Calculations on interstitial O next to interstitial O in InGaZnO4 (P2/m) (with its cations ordered, net spin 0 μB at charge +2 and 1 μB at charge +1, in a metastable form at charge +2) with hybrid DFT (HSE06) (remark: one charge is never the lowest (negative U); the pair isn't bound at some charges) yield a mass-weighted displacement ΔQ between the charge states (+2/+1) of 7.32 amu^½ Å and a largest displacement of an atom between the charge states (+2/+1) of 0.89 Å. With DFT (PBEsol), we obtain for C on S's site next to F on S's site in 2H-MoS2 (P63/mmc) (2H polytype, at the measured lattice, charge 0, C3v symmetry, local vibrational mode: the 2nd highest of 2, 2-fold degenerate) a harmonic wavenumber of 636 cm-1. Calculations on a Ca atom occupying a Hf lattice site paired with the O vacancy in baddeleyite-type hafnium dioxide (charge -1, spin 1/2, on the O site with 3 Hf at a mean 2.08 Å, about C1 symmetry, nucleus: O with 3 Hf at 2.04 to 2.18 Å, 3.73 Å from the atom with the most spin) with hybrid DFT (HSE06) yield an isotropic ¹⁷O hyperfine coupling a of -7.75 MHz, an axial ¹⁷O hyperfine coupling b (A∥ = a + 2b) of -1.40 MHz, a quadrupole coupling eQVzz/h of ¹⁷O of 1.17 MHz, a field-gradient asymmetry η of 0.67, a net spin on the atom (in its Voronoi cell) of 0.035 electrons and a net s spin on the atom (in its PAW sphere) of 0.001 electrons. Calculations on a Cl atom (bonded to Ta; Cl-Ta 2.31 Å; one of 3 alike) of intact adsorbed TaCl5 on adsorbate-free (100) surface of Si0.5Ge0.5 with p(2×2)-ordered tilted dimers (coverage 0.82 per nm²) with r²SCAN ΔSCF on r²SCAN+rVV10 geometries (remark: its lab check passed, but had no case like this; one random arrangement of the alloy; partly dissociated, with a bond stretched by over 18%; less sure, as electrons probably drifted into a level that the hole pulls down) yield a core-level Cl 2p3/2 binding energy (from the vacuum level of the adsorbate-free surface, calibrated to one measured line) of 204.06 eV. With r²SCAN on HSE06 geometries, we obtain for a Cl atom occupying an O lattice site paired with a N atom occupying an O lattice site in monoclinic zirconium oxide (charge -1, spin 1/2, on the O site with 4 Zr at a mean 2.21 Å and the O site with 3 Zr at a mean 2.09 Å, about C1 symmetry, nucleus: Zr with 7 O at 2.04 to 2.31 Å, 3.27 Å from the atom with the most spin) a net spin on the atom (in its Voronoi cell) of 0.022 electrons. With ωB97M-V/SMD//B3LYP-D4, we obtain for the aqueous-phase reaction of HF2⁻ with Si(SiH3)F2-SiH3 (Si cluster model) that breaks the Si-Si bond (1 further explicit water, etchant at 1 mol/L, associative path) (remark: this method missed its lab check; the change with temperature is unreliable; with so few waters the barrier may be far off) a Gibbs energy barrier at 80 °C (largest rise from the reactants or any minimum reached first) of 58.8 kJ/mol and a log10 of the Eyring rate per bond in s⁻¹ (80 °C, 1 mol/L of etchant) of 4.2. With PBE0-D3(BJ)//ωB97X-D3(BJ), we obtain for the gas-phase dissociative ionization e⁻ + MnCp(CO)2(NH3) → MnCp(CO)(NH3)⁺ + CO + 2 e⁻ (remark: not checked against measurements; a ground state's spin is unsure) a thermochemical threshold energy at 0 K of 6.94 eV. With DFT (r2SCAN), we obtain for an In atom (bonded to 5 O; to 6 O without the defect; 3.01 Å from the defect) at interstitial H (charge -1; as a hydroxyl; nearest metals Ga at 2.3 Å, Ga at 2.4 Å, In at 2.7 Å, In at 2.8 Å and In at 3.0 Å) in amorphous In-Ga-Zn-O (In:Ga:Zn = 2:3:1) (remark: not checked against measurements; a learned potential made the glass; metals trap two of the electrons, and in HSE06 such forms are almost never as stable as charge +1; includes a lasting rearrangement of the glass; without the cell's charged background, about 0.2 eV higher per unit of positive charge; with the core hole its sign may differ) an initial-state In 1s binding-energy shift (relative to its element's mean in the defect-free film) of 0.43 eV and an initial-state In 1s binding-energy shift (relative to the same atom without the defect) of 0.69 eV. Calculations on the reaction Zn-O + H2 → Zn-H + H-O of one molecule with one Zn-O bond in ZnSnO3 glass (at one 2.07 Å bond picked as typical, with the attacked Zn bonded to 4 O, and the leaving O to 3 Zn and 1 Sn at angles of 80°, 109° and 125° to the bond) with transition-state theory on r²SCAN+rVV10 (remark: not checked against measurements; a learned potential made the glass; other bonds change too; the search is unsure in glasses with a metal; reducing the cations instead may be far more favourable; includes the molecule's move from another atom, where it may react more easily; a higher saddle may lie on the way; no tunnelling or back reaction) yield a log10 of the rate constant in s⁻¹ (once the molecule is beside the bond, 400 °C) of 4.5 and a log10 of the rate constant in s⁻¹ (once the molecule is beside the bond, 900 °C) of 8.1. With HSE06 on r²SCAN geometries, we obtain for a PKA on the Si sublattice of silicon dioxide (α-quartz structure, bonded to 4 O, 180-atom cell at 0 K, kicked along [-0.41 0.18 0.24 -1], 51° from pointing at a bonded neighbour, on a line that passes 1.2 Å from the O atom 1.1 Å ahead, one trajectory after a recoil of 32.6 eV) (remark: not checked against measurements) a potential energy over the perfect crystal's (at the trajectory's highest frame) of 25.86 eV. With HSE06 (partly with r²SCAN force constants) + T-matrix and Boltzmann transport, we obtain for a S atom occupying an As lattice site in c-boron arsenide (neutral, 1 unpaired electron) (remark: the same calculation in r2SCAN missed its lab check; leaves out scattering by the defect's spin or reorientation; from a small supercell, whose images affect the defect strongly; the force constants are rough) a lattice thermal conductivity at 300 K (1e17 defects/cm³) of 1600 W/(m K), a lattice thermal conductivity at 300 K (1e18 defects/cm³) of 1390 W/(m K), a lattice thermal conductivity at 300 K (1e19 defects/cm³) of 655 W/(m K), a lattice thermal conductivity at 300 K (1e20 defects/cm³) of 174 W/(m K) and a lattice thermal conductivity at 300 K (1e21 defects/cm³) of 57.7 W/(m K). Calculations on a single Ta adatom at a B step (with a triangular microfacet) of Cu(111) with transition-state theory on r²SCAN+rVV10 (remark: this method missed its lab check on barriers; the adatom is metastable, as it's lower once it enters or rearranges the surface; functionals disagree on its spin; the prefactor is assumed, and may be tenfold off; only a scale, as the barrier is under 3 kT) yield a rate per path of descending the step by exchange (25 °C) of 2.2e+11 s⁻¹ and a rate per path of descending the step by exchange (100 °C) of 3.3e+11 s⁻¹. Calculations on the reaction IrF6(g) + Zn(C2H5)2(g) → Ir(s) + Zn(g) + 2 C2H2(g) + 6 HF(g) with ωB97M-V with measured sublimation enthalpies (remark: this method missed its lab check) yield a reaction enthalpy at 298 K of -1.60 eV. Calculations on the reaction HI(g) → I(surface) + 1/2 H2(g) on Al(100) + 6.3 I/nm² (adsorbed on the bare surface) (1.27 nm² cell) with RPBE//r²SCAN+rVV10 (remark: r2SCAN+rVV10 missed its lab check; a rebuilt layer, which a real surface needn't reach) yield a mean reaction energy (from zero up to this coverage) of -1.04 eV. Calculations on dual cation-doped m-ZrO2 (P21/c) with Y on 3.12% and Gd on 3.12% of cation sites and charge-compensating vacancies on 1.56% of O sites (stress-free, one quasi-random Zr30YGdO63 cell) with DFT (LDA) yield a mean static permittivity (at fixed strain) of 19.1, a lowest principal static permittivity (at fixed strain) of 16.1, a middle principal static permittivity (at fixed strain) of 19.7 and a highest principal static permittivity (at fixed strain) of 21.5. With rev-vdW-DF2, we obtain for cyclo[CH2CH2CH2CH2CH2] adsorbed on Al/Ru-terminated RuAl(110) a longest C-C bond length within the adsorbate of 1.56 Å. Calculations on Ir in an interstitial position in alpha-aluminium oxide (No. 167) (charge +2, spin 1/2, about Ci symmetry, nucleus: O with 4 Al at 1.88 to 2.08 Å and 1 Ir at 2.22 Å, 2.22 Å from the atom with the most spin, mean of 2 alike) with r²SCAN on HSE06 geometries (remark: in a test radical the isotropic part was over 25% off the all-electron value) yield an isotropic ¹⁷O hyperfine coupling a of -126 MHz and an axial ¹⁷O hyperfine coupling b (A∥ = a + 2b) of -26.4 MHz. With harmonic transition-state theory on optB88-vdW//rev-vdW-DF2, we obtain for the reaction H2* + Br* → HBr* + H* on Si-terminated Mo5Si3(110) (remark: the same calculation in rev-vdW-DF2 missed its lab check on barriers; DFT didn't follow the whole path) a log10 of the forward rate constant in s⁻¹ (200 °C, per site at unit coverages) of -6.2, a log10 of the forward rate constant in s⁻¹ (300 °C, per site at unit coverages) of -3.5, a log10 of the forward rate constant in s⁻¹ (400 °C, per site at unit coverages) of -1.6 and a log10 of the backward rate constant in s⁻¹ (300 °C, per site at unit coverages) of 7.8. With rev-vdW-DF2, we obtain for an ordered monolayer of the phosphonic acid C6H6F9O3P (R-PO(OH)2 → RPO3H* + ½ H2, R = 1H,1H,2H,2H-perfluorohexyl) on pristine (111) facet of Pt (3.75 molecules per nm², 1 per cell) (remark: this kind of calculation missed its lab check) a monolayer thickness (from the uncoated surface's top atom to the molecules', not counting H) of 10.7 Å. Calculations on XeF2 adsorbate on bixbyite In2O3(111) bearing 3.4 bridging F per nm² from fluorination (coverage 0.56 per nm², reacted: split into XeF (on O) and F (on In), 1 Xe-F bond opened) with RPBE-D3//r²SCAN+rVV10 (remark: not checked against measurements; other products may be lower) yield a reactive adsorption energy from the gas (negative if exothermic) of -0.76 eV. Calculations on Pd migration by the vacancy mechanism in W (Im-3m) (path: the lowest for long-range travel, on W's site, paired with a vacancy of W) with RPBE (remark: the same calculation in PBEsol missed its lab check) yield a lowest principal value of the saddle's elastic dipole less the ground state's orientation average (positive if it expands the crystal) of -3.8 eV, a middle principal value of the saddle's elastic dipole less the ground state's orientation average (positive if it expands the crystal) of 3.8 eV and a highest principal value of the saddle's elastic dipole less the ground state's orientation average (positive if it expands the crystal) of 5.9 eV. Calculations on gaseous Nb(O)H3 (name: trihydridooxoniobium) with G0W0@ωB97X-D3(BJ)//ωB97X-D3(BJ) (remark: not checked against measurements) yield a binding energy of occupied level 1 (counted from the highest, with levels of like energy grouped) of 11.7 eV, a binding energy of occupied level 2 (counted from the highest, with levels of like energy grouped) of 12.2 eV, a binding energy of occupied level 3 (counted from the highest, with levels of like energy grouped) of 13.4 eV, a binding energy of occupied level 4 (counted from the highest, with levels of like energy grouped) of 13.5 eV and a binding energy of occupied level 5 (counted from the highest, with levels of like energy grouped) of 27.9 eV. With r²SCAN with semicore states, we obtain for an O atom (bonded to 2 Ga and 1 Zn at 1.83 to 2.05 Å) in amorphous In-Ga-Zn-O (In:Ga:Zn = 2:1:1) (defect-free, quenched sample 8) (remark: such values missed their lab check; a learned potential made the glass) a quadrupole coupling C_Q of ¹⁷O of -5.13 MHz. Calculations on the reaction Sc(MeCp)3(g) + Si2Cl6(g) → ScSi(s) + 1/2 MeCpH(g) + 5/2 cyclo[C(CH2)CHCHCHCH](g) + SiCl4(g) + 2 HCl(g) (MeCpH: 1-methylcyclopentadiene) with optB88-vdW//rev-vdW-DF2 (remark: this method missed its lab check, putting depositions too far uphill) yield an electronic reaction energy of 6.48 eV, a reaction free energy with each gas at 1 bar (200 °C) of 3.28 eV, a reaction free energy with each gas at 1 bar (300 °C) of 2.70 eV and a reaction free energy with each gas at 1 bar (400 °C) of 2.13 eV.